First-principles data

thallium manganese vanadium bromide (TlMnVBr6) in C2 / r²SCAN+U+rVV10 shifted to the HSE06 gap / calculated energy difference ΔE (absorption onset minus band gap): 0.16 eV / E_onset (direct absorption, α = 10/μm): 3.94 eV / α_dir(589 nm): 3.5 per μm / maximum theoretical PV efficiency for a 0.5-micrometer-thick absorber (direct absorption only): 21.7 %
GaPSe4 in P222 / r²SCAN+rVV10 shifted to the HSE06 gap / calculated energy difference ΔE (absorption onset minus band gap): 0.21 eV / E_onset (direct absorption, α = 10/μm): 3.11 eV / α_dir(589 nm): 0.00 per μm / maximum theoretical PV efficiency for a 0.5-micrometer-thick absorber (direct absorption only): 7.9 %
CoIn2GeO6 in R3 / r²SCAN+U shifted to the HSE06 gap / calculated energy difference ΔE (absorption onset minus band gap): 1.02 eV / E_onset (direct absorption, α = 10/μm): 4.50 eV / α_dir(589 nm): 0.00 per μm / maximum theoretical PV efficiency for a 0.5-micrometer-thick absorber (direct absorption only): 1.8 %
lead tin sulfide (Pb2Sn3S8) in C2/m / r²SCAN+rVV10 shifted to the HSE06 gap / calculated energy difference ΔE (absorption onset minus band gap): 0.74 eV / E_onset (direct absorption, α = 10/μm): 2.65 eV / α_dir(589 nm): 6.2 per μm / maximum theoretical PV efficiency for a 0.5-micrometer-thick absorber (direct absorption only): 13.3 %